{"formula": "wurtzite zinc(II) oxide", "sg": "P6_3mc", "case": "H at an interstitial site complexed with Zn-site Mg, charge +1, Cs symmetry, local vibrational mode: the 5th highest of 7 found about its light atoms, in a phonon gap", "xc": "DFT-r2SCAN", "fractional contribution to the kinetic energy of the mode from one oxygen atom located 0.97 Å from the defect hydrogen": 0.51, "KE(defect Mg)/KE(mode)": 0.12, "fractional contribution to the kinetic energy of the mode from one oxygen atom located 1.96 Å from the defect magnesium": 0.03}
{"formula": "diamond cubic Si", "sg": "Fd-3m", "case": "N on Si's site next to interstitial O, charge +1, Cs symmetry, local vibrational mode: the 3rd highest of 3", "xc": "DFT-r2SCAN", "KE(defect N)/KE(mode)": 0.65, "fractional contribution to the mode kinetic energy from a Si neighbour 1.65 Å away from the O of the defect": 0.11, "fractional contribution to the mode kinetic energy from a Si neighbour 1.61 Å away from the O of the defect": 0.06, "fractional contribution to the mode kinetic energy from a Si neighbour 1.96 Å away from the N of the defect": 0.06, "fraction of the mode's kinetic energy on a Si atom 2.08 Å from the defect's N atom (larger fraction of 2 such atoms)": 0.02, "fraction of the mode's kinetic energy on a Si atom 2.08 Å from the defect's N atom (smaller fraction of 2 such atoms)": 0.02}
{"formula": "CuAu-I ordered As2GaIn", "case": "H at an interstitial site complexed with Ga-site Si, In and Ga in alternate (001) planes (the real alloy is mostly random), charge 0, Cs symmetry, local vibrational mode: the 4th highest of 5", "xc": "DFT-r2SCAN", "KE(defect Si)/KE(mode)": 0.81, "fractional contribution to the kinetic energy of the mode from one arsenic atom located 2.39 Å from the defect silicon": 0.13, "fraction of the mode's kinetic energy on an As atom 2.41 Å from the defect's Si (larger fraction of 2 such atoms)": 0.02, "fraction of the mode's kinetic energy on an As atom 2.41 Å from the defect's Si (smaller fraction of 2 such atoms)": 0.02, "angle of the mode eigenvector to the crystallographic c axis at the defect's silicon atom [°]": 36}
{"formula": "wurtzite GaN", "sg": "P63mc", "case": "In on Ga's site next to interstitial H, charge +1, Cs symmetry, local vibrational mode: the 6th highest of 6, mostly of atoms other than the defect's H, in a phonon gap", "xc": "DFT-r2SCAN", "fractional contribution to the kinetic energy of the mode from one nitrogen atom located 1.03 Å from the defect hydrogen": 0.80, "KE(defect H)/KE(mode)": 0.06, "kinetic energy fraction of the mode localized on a N atom near the defect": 0.02, "kinetic energy fraction of the mode localized on an In atom near the defect": 0.02}
{"formula": "4H-SiC", "sg": "P63mc", "case": "Al on Si's site next to interstitial F, 4H polytype, charge 0, Cs symmetry, local vibrational mode: the 4th highest of 4, mostly of atoms other than the defect's F and Al, in a phonon gap", "xc": "DFT-r2SCAN", "fractional contribution to the mode kinetic energy from a C neighbour 2.36 Å away from the Al of the defect": 0.68, "fraction of the mode's kinetic energy on a Si atom 2.61 Å from the defect's Al atom (larger fraction of 2 such atoms)": 0.06, "fraction of the mode's kinetic energy on a Si atom 2.61 Å from the defect's Al atom (smaller fraction of 2 such atoms)": 0.05}
{"formula": "β-Si3N4", "sg": "P63/m", "case": "Mg on Si's site next to Si on N's site, charge +3, C1 but nearly Cs symmetry, local vibrational mode: the 2nd highest of 2, mostly of atoms other than the defect's Si, in a phonon gap", "xc": "DFT-r2SCAN", "remark": "may depend on the cell's size and k-points; may lie within the host's longitudinal optical band", "fractional contribution to the kinetic energy of the mode from one nitrogen atom located 1.90 Å from the defect silicon": 0.58, "fractional contribution to the kinetic energy of the mode from one nitrogen atom located 1.67 Å from the defect silicon": 0.05, "fraction of the mode's kinetic energy on an N atom 1.73 Å from the defect's Si (larger fraction of 2 such atoms)": 0.02, "fraction of the mode's kinetic energy on an N atom 1.73 Å from the defect's Si (smaller fraction of 2 such atoms)": 0.02}
{"formula": "monoclinic gallia", "case": "Ga-site Si, charge +1, at a 4-fold site of Ga, Cs symmetry, local vibrational mode: the 4th highest of 4, mostly of atoms other than the defect's Si", "xc": "DFT-r2SCAN", "remark": "may lie within the host's longitudinal optical band", "fractional contribution to the kinetic energy of the mode from one oxygen atom located 1.66 Å from the defect silicon": 0.39, "fractional contribution to the mode's kinetic energy from the largest contributor of 3 oxygen atoms 1.65 Å from the defect's silicon": 0.19, "KE(O)/KE(mode) for O at 1.65 Å from defect Si (2nd highest ratio of 3 such atoms)": 0.15, "mode kinetic energy fraction on O at 1.65 Å from the defect Si atom (3rd highest value among 3 such neighbors)": 0.14, "KE(defect Si)/KE(mode)": 0.03}
{"formula": "α-quartz silicon dioxide", "case": "Si-site C, charge +1, C1 symmetry, local vibrational mode: the 2nd highest of 2", "xc": "DFT-r2SCAN", "KE(defect C)/KE(mode)": 0.66, "fractional contribution to the kinetic energy of the mode from one oxygen atom located 1.29 Å from the defect carbon": 0.14, "fractional contribution to the kinetic energy of the mode from one oxygen atom located 1.28 Å from the defect carbon": 0.12, "fractional contribution to the kinetic energy of the mode from one oxygen atom located 1.27 Å from the defect carbon": 0.04, "angle of the mode eigenvector to the crystallographic c axis at the defect's carbon atom [°]": 66}
{"formula": "m-hafnium dioxide", "case": "O-site N complexed with Hf-site In, charge +4, at a 3-fold site of O, C1 symmetry, local vibrational mode: the 2nd highest of 3, mainly a stretch of O-N", "xc": "DFT-r2SCAN", "remark": "the structure may be metastable in r2SCAN", "KE(defect N)/KE(mode)": 0.63, "fractional contribution to the kinetic energy of the mode from one oxygen atom located 1.29 Å from the defect nitrogen": 0.34}
{"formula": "alpha-Al2O3", "sg": "R-3c", "case": "C on Al's site next to interstitial H, charge 0, C3 symmetry, local vibrational mode: the highest of 4, mainly a stretch of C-H", "xc": "DFT-r2SCAN", "KE(defect H)/KE(mode)": 0.93, "KE(defect C)/KE(mode)": 0.07, "angle of the mode eigenvector to the crystallographic c axis at the defect's hydrogen atom [°]": 0}
{"formula": "diamond-cubic germanium", "sg": "Fd-3m", "case": "H at an interstitial site complexed with Si on a lattice site, at the measured lattice, charge +1, C3v symmetry, local vibrational mode: the 2nd highest of 4, 2-fold degenerate", "xc": "DFT-r2SCAN", "KE(defect Si)/KE(mode)": 0.75, "KE(defect H)/KE(mode)": 0.07, "kinetic energy fraction of the mode localised on the largest contributor of the 3 Ge neighbours at 2.38 Å from the defect Si": 0.06, "mode KE fraction on one Ge at 2.38 Å from defect Si (2nd highest of 3 values)": 0.06, "mode KE fraction on one Ge at 2.38 Å from defect Si (3rd highest of 3 values)": 0.06}
{"formula": "hafnium zirconate", "sg": "Pc", "case": "Hf-site Si, polar orthorhombic phase, Hf and Zr in alternate (001) planes, charge 0, C1 symmetry, local vibrational mode: the 3rd highest of 3, mostly of atoms other than the defect's Si", "xc": "DFT-r2SCAN", "remark": "the structure may be metastable in r2SCAN", "fractional contribution to the kinetic energy of the mode from one oxygen atom located 1.64 Å from the defect silicon": 0.40, "fractional contribution to the kinetic energy of the mode from one oxygen atom located 1.62 Å from the defect silicon": 0.29, "fractional contribution to the kinetic energy of the mode from one oxygen atom located 1.63 Å from the defect silicon": 0.17, "fractional contribution to the kinetic energy of the mode from one oxygen atom located 1.71 Å from the defect silicon": 0.07, "KE(defect Si)/KE(mode)": 0.02}